First-principles data

We ran GGA-PBE on HfNb7C2N6 in Pmm2 (at 5 GPa) and found that its lattice constant a is 4.402 Å, its lattice constant b is 4.407 Å, its lattice constant c is 8.960 Å, its density is 8.950 g/cm³, its mean distance to the nearest neighbour is 2.201 Å and its shortest distance from Hf to its first shell of neighbours is 2.202 Å.
When Co2Ir2NiCu3 in P1 is calculated with GGA-PBE, the lattice constant a is 4.504 Å, the lattice constant b is 5.208 Å, the lattice constant c is 8.590 Å, the density is 12.58 g/cm³, the mean distance to the nearest neighbour is 2.507 Å and the shortest distance from Co to its first shell of neighbours is 2.448 Å.
We ran GGA-PBE on BaCaTi2O6 in No. 123 and found that its volume is 12.4 Å³/atom.
We ran SCAN on Cr2AgTe4 in No. 227 and found that its density of states within about 0.4 eV of the Fermi level is 0.267 states/eV per atom, its spin polarisation near the Fermi level is 23.15 % and its largest spin moment on one atom is 3.204 μB.
We ran AM05 on SrHfRu2Ge2 in No. 31 ([010] axis strained uniaxially by +2%) and found that its density of states within about 0.4 eV of the Fermi level is 0.608 states/eV per atom.
When hcp Y in No. 194 is calculated with GGA-PBEsol, the resistivity times mean free path, ρλ (along c) is 6.172 10⁻¹⁶ Ω m².
We ran optB86b-vdW on a sheet of Mo2SSe3 (biaxially strained in plane by -1.6%) (remark: doubtful) and found that its electron effective mass is 0.65 m_e.
We ran GGA-PBE on GaScO3 in No. 156 (remark: doubtful: it includes the strain energy of another functional's geometry) and found that its formation energy is -2.54 eV/atom.
When Ga3AsP2O12 in No. 5 (+0.8% isotropic strain within the (100) plane) is calculated with GGA-PBEsol, the volume is 13.4 Å³/atom.
We ran GGA-PBEsol on In3ScN4 in No. 156 and found that its volume is 15.1 Å³/atom.
When GaAlNP in No. 160 (at 10 gigapascals) is calculated with PBEsol+D3(BJ), the lowest optical phonon at the zone centre (negative if imaginary) is 96.28 cm⁻¹.
We ran rigid-ion Morse (force field) on Ca2ZrSnO6 in Pmm2 and found that its lowest optical phonon at the zone centre (negative if imaginary) is 61.08 cm⁻¹.